AgPd2Zn (No. 225) by optB88-vdW -> formation energy per atom -0.30 eV atom⁻¹
C7H7NO2Se4 (No. 14) by r²SCAN+rVV10 (remark: doubtful) -> electron effective mass 3.13 m₀
C16H6S6 (No. 15), at 1 GPa by rVV10 -> hole effective mass m_h* harmonically averaged over directions 1.119 m₀
Y4Zn3In (R-3m), +1% biaxial strain in the (11-20) plane by r2SCAN -> c 25.36 Å, theoretical density 5.760 g/cm³, average distance from each atom to its closest neighbor 3.070 Å, min. Zn–1NN distance 3.054 Å, largest Zn–ligand distance in the first coordination shell 3.668 Å, out-of-plane strain ε_⊥ for the (11-20) orientation -0.579 %
S6Se4Ti4V (No. 156), on the lattice of VSn4S6Se4 by r²SCAN+rVV10 -> electronic DOS in a window of about ±0.4 eV centered on the Fermi energy 0.462 states/eV per atom, spin polarization around the Fermi energy 30.05 %, highest spin moment of any atom 1.595 Bohr magnetons
Al2Co2NiTi (No. 38) by EAM (force field) -> lowest zone-centre optic mode frequency (negative when imaginary) -76.82 cm-1
F4Rb2V (No. 139), spins up-up-down by LDA -> highest spin moment of any atom 2.596 Bohr magnetons, E − E(FM start) -54.92 meV per V atom
MoZrW2C4 (P2/m) by AM05 (remark: doubtful: it includes the strain energy of another functional's geometry) -> formation energy per atom -0.14 eV atom⁻¹